Calculated properties

We ran rev-vdW-DF2 on tetragonal Mn$_{2}$Fe$_{2}$N in No. 123 (remark: doubtful: it includes the strain energy of another functional's geometry) and found that its mixing energy relative to Mn$_{4}$N and Fe$_{4}$N in the Pm-3m structure is -44.53 meV atom⁻¹.